Formula  System  Functional  Remark  Minimum segregation energy over all sites, relative to a substitutional site in bulk Cu (negative if bound) [eV]
Hf at the Σ3 (111)[1-10] symmetric tilt grain boundary in fcc Cu  one solute atom per 0.66 nm²  PBEsol  the same calculation in r2SCAN missed its lab check  0.05